Simulation summary

When Si2H6(a) → SiH3SiH2(a) + H(a) on the Mo(321) surface with a preadsorbed silicon density of 5.4 atoms/nm² (cell cross-section 1.11 nm^2) is calculated with RPBE//rev-vdW-DF2 (remark: a bond is so stretched that an adsorbate may be little more than its pieces), the reverse activation energy relative to the separately adsorbed products is 0.86 eV.
We ran r²SCAN+rVV10//rev-vdW-DF2 on the reaction NH2* → NH* + H* on Ru(10-15) precovered with 8.9 NH per nm² (1.35 nm² cell) (remark: the same calculation in rev-vdW-DF2 missed its lab check on clean surfaces' barriers; the layer rearranges into a higher form than its reference, and a lower one may exist) and found that its reverse activation energy relative to the separately adsorbed products is 1.22 eV.
When the reaction Si2H6* → 2 SiH3* on Ni/Si-terminated NiSi(111) precovered with 1.7 CH2CHCH2 per nm² (cell cross-section 1.16 nm^2) is calculated with RPBE//rev-vdW-DF2 (remark: the saddle has no imaginary mode on a rigid slab; the surface itself rearranges; an earlier saddle may be higher), the reverse activation energy relative to the separately adsorbed products is 1.74 eV and the ETS relative to the gas-phase reactant is 0.66 eV.